Br₃HgRb (C2/m, no. 12) by HSE06 => computed smallest direct gap 3.455 eV
barium chromate (I4₁/amd, no. 141) by AM05 => computed smallest direct gap 2.647 eV [observed: BaCrO4 (Pnma): band gap = 2.6 eV]